Computed values

## Cu2SiSe2S in Cmc21
r2SCAN shifted to the HSE06 gap results
calculated onset above band gap: 0.26 eV
onset of direct absorption at 10 per μm: 2.60 eV
direct absorption at 589 nm: 0.22 per μm
efficiency of an ideal solar cell 0.5 μm thick by direct absorption: 16.8 %

## Sr2Ni2In3 intermetallic in C2/m, No. 12
r2SCAN results
plasma frequency: 3.47 eV
rms Fermi velocity: 4.79 ×10⁵ m/s
resistivity times mean free path: 21.6 ×10⁻¹⁶ Ω m²
lowest plasma frequency: 2.77 eV
highest plasma frequency: 4.06 eV
resistivity times mean free path along best axis: 17.2 ×10⁻¹⁶ Ω m²

## Mg2Ag3Ga2 intermetallic in C2/m, No. 12
r2SCAN results
states at the Fermi level per eV per atom of its element (Ag 4d): 0.041
states at the Fermi level per eV per atom of its element (Ga 4s): 0.039
states at the Fermi level per eV per atom of its element (Ga 4p): 0.47

## yttrium cobalt silicide Y3Co4Si4 in Immm, No. 71
r2SCAN results
formation energy: -0.7 eV/atom